Computed values

GGA-PBEsol run on monoclinic SmNbO₄(010) slab in C2/c, monoclinic, 5.5 Å thick layer finished: work function = 6.5 eV
r2SCAN meta-GGA run on monoclinic Au₂CuSn₄(110) slab in C2/m, monoclinic, 3.9 Å thick layer finished: work function = 4.4 eV
SOGGA run on tetragonal Ti₃Co₂Cu(110) slab in P4/mmm, tetragonal, 6.3 Å thick layer finished: work function = 4.0 eV
r2SCAN meta-GGA run on Sc₂CuS, thin film exposing the (110) face, about 10 Å thick, orientation given in the ordered crystal's axes, with lutetium in place of the outermost scandium finished: work function = 3.0 eV
r2SCAN meta-GGA run on tetragonal Ti₅Pd₃(110) slab in P4/mmm, tetragonal, 4.1 Å thick layer finished: work function = 3.8 eV
r2SCAN meta-GGA run on trigonal Y₂ZrRh₃(10-10) slab in P-3m1, trigonal, 4.1 Å thick layer (remark: doubtful) finished: work function = 3.0 eV
r2SCAN meta-GGA run on orthorhombic NiS₂(100) slab in Pnnm, orthorhombic, 9.0 Å thick layer finished: work function = 5.2 eV
r2SCAN meta-GGA run on Sc4TiAs5 in I4/m, (100) surface, 8.4 Å film finished: work function = 4.0 eV
GGA-PBEsol run on orthorhombic W₃Mo₂Ni(010) slab in Amm2, orthorhombic, 9.7 Å thick layer finished: work function = 4.3 eV
r2SCAN+D3(BJ) run on TaIrGe in F-43m, (110) surface, 6.3 Å film finished: work function = 4.4 eV
r2SCAN meta-GGA run on TaSn2 in P6222, (11-20) surface, 8.9 Å film finished: work function = 4.2 eV
HSE06 hybrid DFT run on monoclinic Sc₂RuGeSi(010) slab in C2/m, monoclinic, 4.0 Å thick layer finished: work function = 4.0 eV
DFT-LDA run on super-Cmcm InSb(110) slab, 8.7 Å thick layer (remark: doubtful: the cells may differ in a second way, such as a distortion that only some of them made, so their differences needn't come from the stated change) finished: work function = 4.6 eV [experimental value: InSb (F-43m): work function 4.75 eV (single crystal, (110) face, n-type)]
DFT-LDA run on trigonal Sc₃Sb₂S(11-20) slab in P-3m1, trigonal, 7.8 Å thick layer finished: work function = 3.9 eV
MVS run on TiTaNi2Si2 in Amm2, (010) surface, 7.9 Å film finished: work function = 4.5 eV
MVS run on tetragonal Zr₂AuZn(110) slab in P4/mmm, tetragonal, 8.7 Å thick layer finished: work function = 3.9 eV
mTASK run on TiCu2 in P6/mmm, (10-10) surface, 7.3 Å film finished: work function = 4.4 eV
optB88-vdW run on trigonal ordered Ba₀.₅Ca₀.₅AuAs(11-20) slab in P-3m1, trigonal, 11.1 Å thick layer finished: work function = 3.7 eV
r2SCAN meta-GGA run on rhombohedral LaZnAsN(11-20) slab in R3m, rhombohedral, 4.0 Å thick layer finished: work function = 4.0 eV
DFT-LDA run on NiSn2 in Pnma, (010) surface, 6.0 Å film finished: work function = 4.5 eV
r2SCAN meta-GGA run on rhombohedral La₂Pd₆P(0001) slab in R-3m, rhombohedral, 11.3 Å thick layer finished: work function = 4.1 eV
GGA-PBEsol run on NbPtCu, thin film exposing the (11-20) face, about 9 Å thick, with manganese in place of the outermost copper finished: work function = 4.7 eV
HSE06 hybrid DFT run on rhombohedral IrO₃(11-20) slab in R-3c, rhombohedral, 4.8 Å thick layer finished: work function = 7.3 eV
r2SCAN meta-GGA run on VHf2TaC4 in R-3m, (11-20) surface, 4.7 Å film finished: work function = 3.9 eV